Simulation summary

Fr3Rb(TeO3)2 in P-3m1 | r2SCAN+rVV10 | conduction-band effective mass: 1.50 mₑ
Fr3Mn2O8 in R-3m | r2SCAN+U | plasma energy: 0.51 eV | r.m.s. Fermi speed: 0.61 ×10⁵ m/s | λ × ρ0: 127 ×10⁻¹⁶ Ω m² | minimum plasma energy ħω_p: 0.49 eV | ωp,max: 0.55 eV | product of resistivity and electron mean free path along the most favourable axis: 103 ×10⁻¹⁶ Ω m²
SrSiN2 in Cmce | r2SCAN meta-GGA (remark: elastically unstable) | mass density: 4.35 g/cm³
Rb2TcOCl5 in I4mm | r2SCAN+rVV10 | magnitude of e²qQ/h at the Tc site: 54.6 MHz | Tc NQR frequency ν_NQR (highest line): 9.10 MHz | Vzz at the O nucleus: -6.41 ×10²¹ V/m² | ηQ(O): 0.00 | magnitude of e²qQ/h at the O site: 3.97 MHz | O NQR frequency ν_NQR (highest line): 1.19 MHz
(NH3OH)Cl in P21/c | r2SCAN with spin–orbit coupling | hole-band spin splitting: 0.00 meV | valence-band spin-splitting constant: 0.00 eV Å | conduction band spin-splitting energy: 0.00 meV | linear spin-splitting coefficient of the conduction band: 0.00 eV Å
Sc2IrGa6 in Cmmm | r2SCAN meta-GGA | N(EF): 0.31 per eV per atom
BaMg2Sb2 in P-3m1 | r2SCAN+rVV10 | Ba 5p electron count per atom (filled states): 6.0 | barium 5p band centre (filled states only, valence band top at zero): -13.36 eV | Sb 5s electron count per atom (filled states): 1.8 | antimony 5s band centre (filled states only, valence band top at zero): -8.57 eV | Sb 5p electron count per atom (filled states): 5.0 | antimony 5p band centre (filled states only, valence band top at zero): -1.66 eV
Nb25S48 in Cm | r2SCAN meta-GGA | magnetic moment: 0.00 Bohr magnetons per atom